Crystal, Case, Method, Remark, Result
Cl-terminated Si0.5Ge0.5(100)-(2×1) (one Cl per dimer atom) after adsorption of 19.6 O atoms/nm², "reaction 1/2 O2(g) → O(surface), 1.23 nm² slab cell", RPBE//r2SCAN+rVV10, "r2SCAN+rVV10 missed its lab check on metals; a rebuilt layer, which a real surface needn't reach; one random arrangement of the alloy", average reaction energy from zero to this coverage -3.31 eV; average ΔE of reaction over the coverage range from 13.1 per nm² to the present coverage -3.31 eV
a free-standing (-101) film of 4 cation layers cut from monoclinic (P21/c) ZrO2, bare, r2SCAN+rVV10, "not checked against measurements; the film left that phase as it relaxed, and what it became depends on the search", "interlayer separation Δz between cation planes 1 and 2 (plane 1 at the surface, two-face average) 1.798 Å; interlayer separation Δz between cation planes 2 and 3 (plane 1 at the surface, two-face average) 1.656 Å"